| Crystal | Symmetry | System | Theory | Calculated direct gap E$_g$,dir [eV] |
|---|---|---|---|---|
| Zr$_3$N$_2$O$_3$ | Cmcm | +1% strain applied along the [001] axis | PBE0@PBE | 5.183 |